First-principles data

## InGaZnO4 in non-crystalline form, reaction In-O + NH3 → In-NH2 + H-O of one molecule with one In-O bond, one scissile bond of 2.12 Å picked for a low-energy TS, attacked In centre bearing 6 O, departing O bearing 1 Zn and 2 In at 116° and 138° to the scissile bond
PBE0-D3(BJ) on r2SCAN+rVV10 geometries results
remark: not checked against measurements; a learned potential made the glass; other bonds change too; the search is unsure in glasses with a metal
pre-reactive complex energy relative to the separated reactants (free molecule and empty glass): 0.27 eV

## Si solute at the Σ13(431)[-111] symmetric tilt grain boundary of fcc Cu, GB solute coverage = 1.02 atoms nm⁻²
RPBE results
remark: the same calculation in r2SCAN missed its lab check
solute segregation energy from its most stable site in bulk Cu to the most favourable segregation site (negative for exothermic segregation): -0.36 eV

## a bilayer of GaSe-type In2SSe (Se-In-In-S from the bottom) on GaSe-type In2SSe (S-In-In-Se from the bottom) midway between AbbA BccB and AbbA CaaC stacking, sites lettered from the bottom, anions in capitals
HSE06-D3(BJ) on r2SCAN+rVV10 geometries results
remark: not checked against measurements; sensitive to the layer spacing, which this method didn't relax
stacking energy relative to AbbA BccB: 25.59 meV per unit cell

## Ru [P63/mmc], Br atom adsorption on the (0001) surface, unreconstructed vicinal (01-19) surface, close-packed A-type step (square microfacet), alternating A and B steps, average terrace width 10.5 Å, one Br per 8.1 Å of step length
r2SCAN+rVV10 on rescaled PBEsol geometries results
remark: this method missed its lab check
terrace-to-step segregation energy (lowest-energy site on each, positive for enrichment at steps): 0.20 eV
change in step formation energy per unit length when Br moves from a terrace site to a step site: -25 meV/Å
log10 of the step-to-terrace site occupancy ratio (most stable site of each, dilute Boltzmann estimate at 25 °C): 3.4
log10 of the step-to-terrace site occupancy ratio (most stable site of each, dilute Boltzmann estimate at 200 °C): 2.2
log10 of the step-to-terrace site occupancy ratio (most stable site of each, dilute Boltzmann estimate at 400 °C): 1.5